r²SCAN+rVV10 gives monoclinic La$_{2}$SiO$_{5}$(100) deposited on monoclinic Ta$_{2}$O$_{5}$(110) an interfacial work of separation of 1.56 J/m2, a shortest interatomic distance across the interface of 2.04 Å and a potential step due to the interface dipole of -1.76 eV.